First-principles data

- MoGeSi (space group P3_212, trigonal): DFT-r2SCAN magnetic moment 0.00 μ_B/atom
- Ba3As (space group C2/m, monoclinic): r2SCAN+rVV10 magnetic moment 0.25 μ_B/atom
- rutile chromium dioxide: DFT-r2SCAN magnetic moment 0.67 μ_B/atom; vs experiment: saturation moment per atom 0.69 μB (low-temperature saturation value)
- Sr3SnI2 (space group C2/c, monoclinic): r2SCAN+rVV10 magnetic moment 0.00 μ_B/atom
- TiNb2Sn (space group P4_2/mmc, tetragonal): DFT-r2SCAN magnetic moment 0.32 μ_B/atom
- Li3Ti2O5 (space group Immm): r2SCAN+U magnetic moment 0.00 μ_B/atom
- Sr2AuO3 (space group C2/m): r2SCAN+rVV10 magnetic moment 0.00 μ_B/atom
- ZrRuOsSi (space group P4/nmm, tetragonal): DFT-r2SCAN magnetic moment 0.00 μ_B/atom
- BiCuO2 (space group Pbca, orthorhombic): r2SCAN+U magnetic moment 0.00 μ_B/atom
- Hf2V2O9 (space group C2/m, monoclinic): r2SCAN+U magnetic moment 0.00 μ_B/atom
- Y3As2Se (space group Immm, orthorhombic): DFT-r2SCAN magnetic moment 0.00 μ_B/atom
- CuP2Se (space group C2/m, monoclinic): DFT-r2SCAN magnetic moment 0.00 μ_B/atom
- Sm3Ni6Sb5 (space group P6_3/m, hexagonal): r2SCAN+rVV10 (remark: 4f moments left out) magnetic moment 0.00 μ_B/atom
- MgIn2O4 (space group P4122): HSEsol magnetic moment 0.00 μ_B/atom
- RbErHgCl6 (space group P312, trigonal): r2SCAN+rVV10 (remark: 4f moments left out) magnetic moment 0.00 μ_B/atom
- La8BiP6S (space group Fm-3m): DFT-PBEsol magnetic moment 0.00 μ_B/atom